Simulation summary

At the HSE06 on r²SCAN+rVV10 geometries level, the non-polar Pbcn phase of Hf₀.₅Zr₀.₅O₂ with 3.12% of the cations replaced by Ga and 3.12% by Ta (0 GPa, Hf₁₅Zr₁₅GaTaO₆₄ quasirandom supercell, single configuration) (remark: not checked against measurements) shows a highest filled level relative to the polar Pca21 phase's (aligned at the anions) of -0.35 eV and a lowest empty level relative to the polar Pca21 phase's (aligned at the anions) of 0.18 eV.

At the r²SCAN+rVV10 level, 3-atom iridium cluster on the (111) surface of aluminum (lowest-energy configuration found, surface reaction allowed) (remark: may include a change of the surface itself; it reacts with the surface, and a lower structure may well be missing) shows a shortest Ir-Ir distance within the cluster of 3.18 Å, a shortest distance to a surface Al atom of 2.35 Å, a net Hirshfeld spin moment on the cluster of 0.0 μB and an adhesion energy against the free cluster frozen in this shape (positive if bound) of 23.00 eV.

According to r²SCAN+rVV10, wurtzite GaN doped with O (12.5% of anion sites), charge-compensated by cation vacancies (4.17% of cation sites) (single-domain configuration, supercell of Ga₄₆N₄₂O₆, σij = 0 for all components) (remark: this method missed its lab check) has a piezoelectric constant d33 of 3.0 pm/V, a piezoelectric constant d31 of -1.6 pm/V, a piezoelectric constant d15 of -3.7 pm/V and a piezoelectric constant d33,f of a clamped film (along c) of 2.23 pm/V.

According to transition-state theory on optB88-vdW//r²SCAN+rVV10, C6H6 adsorbed on amorphous Al2O3 with 7.2 OH per nm² (1.11 nm² cell, gas at 10 Pa) (remark: not checked against measurements; includes a surface proton's move; one patch of a glass that a learned potential made; the slab has a lower form) has a log10 of the equilibrium fractional coverage by the intact molecule, ignoring reactions (250 °C) of -4.6.